[r²SCAN+rVV10] Mo(110), with half a layer of O in threefold hollows (2×1), surface Mo atom (bonded to H, O and 10 Mo, and to C of the adsorbate; 1.2 Å below the adsorbate-free surface's top heavy atom) beside reacted InMe3 (split into CH3In (on Mo) and 2 × CH3 (on Mo)), coverage 0.89 per nm² (remark: other products may be lower): d_Mo-H = 2.09 Å, d_Mo-O = 2.10 Å, min. Mo-Mo bond distance = 2.63 Å, largest bond length d(Mo–Mo) = 3.20 Å, r(Mo_surf–C_ads) = 2.50 Å